Calculated properties

formula  symmetry  system  theory  remark  result
amorphous indium-zinc oxide (1:1 In:Zn)  -  H atom (neighbours Zn at 1.70 Å (which has 3 O), In at 2.01 Å (5 O); nearest O at 2.73 and 2.80 Å) at an O vacancy holding two H (charge +2; as one H on metal and a hydroxyl; the missing O was bonded to 2 In and 2 Zn; nearest metals Zn at 1.9 Å, In at 2.1 Å, Zn at 2.6 Å, In at 3.0 Å and In at 3.6 Å)  r²SCAN  such values missed their lab check, which had only other elements; a learned potential made the glass  ²H quadrupolar coupling constant (C_Q) 0.050 MHz; EFG asymmetry parameter η 0.29
(2×1)-reconstructed Si(100) surface with each dimer atom capped by one H  -  C atom (in C2HCoO2; bonded to O and Co; one of 2 alike) of the adsorbed product of the step Si-H* + CoCp(CO)2 → Si-Co(CO)2* + CpH, coverage 0.85 per nm²  r2SCAN ΔSCF on r2SCAN+rVV10 geometries  not checked against measurements; the product may have lower forms  initial-state part of the C 1s shift (relative to C bonded to O and Co in gaseous CoCp(CO)2) -0.04 eV
gas-phase dissociative ionization e⁻ + NbCl4(OSiMe3) → NbCl4⁺ + OSiMe3 + 2 e⁻  -  -  r2SCAN-D4//ωB97X-D3(BJ)  not checked against measurements  thermodynamic energy threshold E_thr at 0 K 11.66 eV
cubic Al (aluminium)  Fm-3m  Cu_Al-B_i pair, 108-site supercell  RPBE on rescaled r2SCAN geometries  not checked against measurements; may not be converged with the k-mesh; only an order of magnitude, with no vibrational entropy  base-10 logarithm of the mass-action constant for pair formation at 100 °C (dilute solution, concentrations per host atom) 1.8
a shorted capacitor of polar (Pca21) Hf0.5Zr0.5O2 (111) between Rh(111) electrodes  -  6 cation planes thick, ordered alloy, fcc Rh strained to fit the film, abrupt single-domain model, polarization counted from cubic fluorite, with 1/2 O added for each outermost cation at its top interface, polarized toward the top interface, planes counted from the interface that the polarization points away from  r2SCAN+rVV10  not checked against measurements  layer-resolved density of states at E_F for cation layer 1 0.043 per eV per cation; layer-resolved density of states at E_F for cation layer 2 0.0027 per eV per cation; layer-resolved density of states at E_F for cation layer 3 0.00012 per eV per cation; layer-resolved density of states at E_F for cation layer 4 9.5e-05 per eV per cation; layer-resolved density of states at E_F for cation layer 5 0.0017 per eV per cation; layer-resolved density of states at E_F for cation layer 6 0.031 per eV per cation
the reaction AlCl3* → AlCl2* + Cl* on Al/Ir-terminated IrAl(110) precovered with 3.9 Al per nm²  -  1.02 nm² cell  optB88-vdW//rev-vdW-DF2  the same calculation in rev-vdW-DF2 missed its lab check on clean surfaces' barriers; it may split as it lands  forward barrier E_a,fwd, referenced to the adsorbed reactant 0.70 eV
the reaction 7 Al(CH3CH(CH2)CH3)3(g) + ZrI4(g) → ZrAl3(s) + 4 Al(CH3CH(CH2)CH3)2I(g) + 13 CH3C(CH2)CH3(g) + 13/2 H2(g)  -  -  optB88-vdW//rev-vdW-DF2  this method missed its lab check, putting depositions too far uphill  reaction energy (electronic) 8.34 eV; reaction free energy at 200 °C with each gas at 1 bar -4.51 eV; reaction free energy at 300 °C with each gas at 1 bar -6.80 eV; reaction free energy at 400 °C with each gas at 1 bar -9.10 eV
hydroxylated α-Al2O3 (0001) facet with bridge-bonded OH at a surface concentration of 15.3/nm²  -  N atom (bonded to 2 C and Ga; accepting an H bond from O; one of 3 alike) of intact adsorbed Ga(NMe2)3, coverage 0.73 per nm²  r2SCAN ΔSCF on r2SCAN+rVV10 geometries  not checked against measurements  core-level N 1s binding-energy shift (relative to N bonded to 2 C and Ga in gaseous Ga(NMe2)3) -1.25 eV; initial-state part of the N 1s shift (relative to N bonded to 2 C and Ga in gaseous Ga(NMe2)3) -0.47 eV; final-state (screening) part of the N 1s shift (relative to N bonded to 2 C and Ga in gaseous Ga(NMe2)3) -0.78 eV